{"compound": "NbMo3S4Se4", "space_group": "P-6m2", "system": "neutral sulfur-on-selenium antisite defect (next to 3 Mo), 36-atom supercell", "method": "optB88-vdW", "electronic DOS in a window of about ±0.4 eV centered on the Fermi energy [states/eV per atom]": 0.229}
{"compound": "(110)-oriented Ti2WRh surface", "space_group": "P4/mmm", "system": "4.4 Å thick", "method": "PBEsol", "electronic DOS in a window of about ±0.2 eV centered on the Fermi energy [states/eV per atom]": 1.490}
{"compound": "SnF3", "space_group": "Fm-3m", "method": "PBEsol", "atomic volume [A^3/atom]": 20.4}
{"compound": "CaYRhGa", "space_group": "Amm2", "method": "PET-OMAD-S (machine-learned potential)", "VRH shear modulus G [GPa]": 22.20, "Young's modulus (Voigt–Reuss–Hill average) [GPa]": 59.15, "Poisson's ratio from the Hill-averaged bulk and shear moduli": 0.332, "polycrystalline longitudinal elastic wave velocity vl [km s⁻¹]": 3.986, "aggregate shear-wave velocity VS [km s⁻¹]": 1.997, "Debye temperature (elastic) [K]": 236.2}
{"compound": "(101)-oriented V3CoNi2 surface", "space_group": "P4/mmm", "system": "9.8 Å thick", "method": "HISS", "vacuum work function [eV]": 4.29}
{"compound": "Mg2VI6", "space_group": "P-1", "system": "bromine on the iodine site (next to 3 Mg), 1/24 substitution", "method": "r²SCAN+D3(BJ)", "unit cell dimension a [Å]": 4.115, "lattice parameter b [Å]": 8.346, "c-axis lattice parameter [Å]": 9.287, "average nearest-neighbor distance at the 3-coordinate dopant site [Å]": 2.717, "relative variation of the volume per atom [%]": -0.848}
{"compound": "HgZnSe2", "space_group": "P-4m2", "system": "aluminum on the zinc site, 1/8 substitution", "method": "r²SCAN+SOC", "remark": "doubtful: it includes the strain energy of another functional's geometry", "energy of substitution [eV]": 0.26}
{"compound": "In2SnTe", "space_group": "I-42d", "system": "zinc on the indium site, 1/16 substitution", "method": "r2SCAN", "energy of substitution [eV]": 0.58}
{"compound": "Co2Al2Ge", "space_group": "P-3m1", "system": "neutral aluminum-on-germanium antisite defect, 30-atom cell, μi = μi(pure element)", "method": "PBEsol", "E_form [eV]": -0.06}
{"compound": "Mn2Fe5Ni3", "space_group": "P2/m", "method": "r2SCAN", "unit cell dimension a [Å]": 4.469, "lattice parameter b [Å]": 2.589, "c-axis lattice parameter [Å]": 10.50}
{"compound": "AgSnCl3", "space_group": "R-3", "method": "PBEsol", "remark": "doubtful", "mean high-frequency relative permittivity": 4.890, "static refractive index n(0) averaged over directions": 2.211}
{"compound": "Zn3STe2", "space_group": "C222", "system": "aluminum on the zinc site (next to 4 Te), 1/12 substitution", "method": "r²SCAN+D3(BJ)", "remark": "doubtful: it includes the strain energy of another functional's geometry", "energy of substitution [eV]": 1.06}
{"compound": "LaPtAuSi2", "space_group": "P4/nmm", "system": "(100) surface, 10.8 Å film", "method": "HISS+SOC", "calculated band-gap energy [eV]": 0.00}
{"compound": "(11-20)-oriented PbSnSe2 surface", "space_group": "R-3m", "system": "4.3 Å thick", "method": "HSE06", "calculated band-gap energy [eV]": 1.82}
{"compound": "Y2InAlN4", "space_group": "Pm", "method": "GW (G₀W₀@HSE06)", "calculated widest band gap in the vicinity of the Fermi level [eV]": 2.018, "calculated HOMO-LUMO gap [eV]": 2.018}
{"compound": "In3Te", "space_group": "Pnma", "system": "(110) surface, 8.8 Å film", "method": "WC", "remark": "doubtful: it includes the strain energy of another functional's geometry", "γ_surf [J/m2]": 0.33}
{"compound": "CuAl6", "space_group": "I4/mmm", "system": "(001) surface, 13.4 Å film", "method": "SevenNet-l3i5 (machine-learned potential)", "γ_surf [J/m2]": 0.81}
{"compound": "Ca2SnS4", "space_group": "Pbam", "system": "(100) surface, 10.6 Å film", "method": "PBEsol", "E_vac − E_CBM [eV]": 4.79}
{"compound": "ZrCu4Zn", "space_group": "F-43m", "system": "neutral Zr vacancy, 24-atom cell", "method": "PBEsol", "electronic DOS in a window of about ±0.4 eV centered on the Fermi energy [states/eV per atom]": 0.489}
{"compound": "tetradymite-type Sb2SeTe2", "space_group": "R-3m", "system": "aluminum on the antimony site, 25% Al substitution", "method": "r²SCAN+rVV10", "remark": "doubtful: a label or description may not fit the structure that was computed", "unit cell dimension a [Å]": 4.189, "c-axis lattice parameter [Å]": 30.83}
{"compound": "(101)-oriented Nb3Pd2 surface", "space_group": "I4/mmm", "system": "8.3 Å thick", "method": "optB88-vdW", "remark": "doubtful: it includes the strain energy of another functional's geometry", "γ_surf [J/m2]": 2.39}
{"compound": "Ru5Sn7", "space_group": "I4mm", "system": "indium on the tin site (site 3 of 3), 1/21 substitution", "method": "TASK", "electronic DOS in a window of about ±0.4 eV centered on the Fermi energy [states/eV per atom]": 0.611}
{"compound": "Sc5Ti3N8", "space_group": "R-3m", "method": "HSE06", "electronic DOS in a window of about ±0.4 eV centered on the Fermi energy [states/eV per atom]": 0.206}
{"compound": "Li2PtBr6", "space_group": "P-31m", "system": "2D form, 1-layer slab", "method": "r²SCAN+D3(BJ)", "ionization energy [eV]": 7.45}